Simulation summary

| formula | symmetry | system | method | remark | result |
|---|---|---|---|---|---|
| Mo3Si | Pm-3n, #223 | vacancy-mediated migration of Ta, on the Mo sublattice, in a pair with one Mo vacancy | r2SCAN | not checked against measurements; an upper bound; activation energies built on it missed their lab check | migration energy along [100] 3.45 eV; upper-bound activation energy for migration in three dimensions 3.76 eV; highest saddle-point energy for solute jumps, relative to the most stable solute–vacancy pair 1.00 eV |
| WC | P-6m2 | Zn migration by the vacancy mechanism, on W's site, paired with a vacancy of W | PBEsol on r2SCAN geometries | not checked against measurements; activation energies built on it missed their lab check | activation energy for migration within the (001) plane 3.31 eV; upper-bound activation energy for migration in three dimensions 4.27 eV; highest saddle-point energy for solute jumps, relative to the most stable solute–vacancy pair 1.21 eV |
| Al | Fm-3m, #225 | vacancy-mediated migration of Si, on the Al sublattice, in a pair with one Al vacancy | RPBE on r2SCAN geometries | not checked against measurements | 3D migration barrier 0.55 eV; highest saddle-point energy for solute jumps, relative to the most stable solute–vacancy pair 0.55 eV; solute–vacancy binding energy (positive = attractive) 0.06 eV |
| NTa | P-62m, #189 | vacancy-mediated migration of Y, on the Ta sublattice, in a pair with one Ta vacancy | RPBE on r2SCAN geometries | not checked against measurements; activation energies built on it missed their lab check | activation energy for migration within the (001) plane 3.42 eV; upper-bound activation energy for migration in three dimensions 3.72 eV; highest saddle-point energy for solute jumps, relative to the most stable solute–vacancy pair 1.77 eV |
| CW2 | P-31m, #162 | Pt diffusing interstitially | r2SCAN | not checked against measurements | activation energy for migration within the (001) plane 1.68 eV; 3D migration barrier 2.68 eV; solution energy at the highest saddle point, relative to bulk Pt 6.14 eV |
| CNb | Fm-3m, #225 | vacancy-mediated migration of Li, on the Nb sublattice, in a pair with one Nb vacancy | PBEsol on r2SCAN geometries | not checked against measurements; the ideal crystal is unstable in this method; activation energies built on it missed their lab check | 3D migration barrier 4.58 eV; highest saddle-point energy for solute jumps, relative to the most stable solute–vacancy pair 1.88 eV |
| zinc-blende ZnS | F-43m | Ga migration by the vacancy mechanism, path: the lowest for long-range travel, on Zn's site, paired with a vacancy of Zn, charge -1 | r2SCAN | not checked against measurements | E_mig 1.62 eV; activation volume for migration (positive when the barrier increases with pressure) -4.5 Å3; biaxial strain sensitivity of the activation energy for migration, (001) plane, tension positive, signed minimum over orientations -33 meV/%; highest slope of migration energy vs. tensile biaxial strain in the (001) plane among hop orientations 118 meV/%; minimum strain derivative of the migration barrier over orientations, uniaxial stress along [110] (tensile strain positive) -17 meV/%; largest (most positive) strain coefficient of the migration energy among orientations, under uniaxial tension along [110] 74 meV/% |
| diffusion of the pair of substitutional P and a vacancy on Cu sites in bulk θ-CuAl2 | - | - | PBEsol | not checked against measurements; a path might leave an antisite behind | E_mig 1.06 eV |
| NV2 | P-31m, #162 | vacancy-mediated migration of Si, on the V sublattice, in a pair with one V vacancy | r2SCAN | not checked against measurements; activation energies built on it missed their lab check | migration energy along [001] 2.75 eV; upper-bound activation energy for migration in three dimensions 2.86 eV; highest saddle-point energy for solute jumps, relative to the most stable solute–vacancy pair 2.59 eV |
| 3C-CSi | F-43m, #216 | migration of the Se(Si)–V(Si) pair, path: the lowest for long-range travel, charge +1 | r2SCAN | not checked against measurements | E_mig 6.15 eV; activation volume for migration (positive when the barrier increases with pressure) 10.4 Å3; biaxial strain sensitivity of the activation energy for migration, (001) plane, tension positive, signed minimum over orientations -294 meV/%; highest slope of migration energy vs. tensile biaxial strain in the (001) plane among hop orientations -55 meV/%; minimum strain derivative of the migration barrier over orientations, uniaxial stress along [110] (tensile strain positive) -159 meV/%; largest (most positive) strain coefficient of the migration energy among orientations, under uniaxial tension along [110] 41 meV/% |
| NW | Pm-3m, #221 | Sc diffusing interstitially | PBEsol on r2SCAN geometries | not checked against measurements; a structure wasn't relaxed in its final electronic state; a lower path may be missing | 3D migration barrier 7.37 eV; solution energy at the highest saddle point, relative to bulk Sc 4.56 eV |
| RuSi | Pm-3m | Li migration by the vacancy mechanism, on Ru's site, paired with a vacancy of Ru | optB86b-vdW on r2SCAN geometries | not checked against measurements; an upper bound; sensitive to the numerical settings; activation energies built on it missed their lab check | 3D migration barrier 3.60 eV; highest saddle-point energy for solute jumps, relative to the most stable solute–vacancy pair 1.71 eV |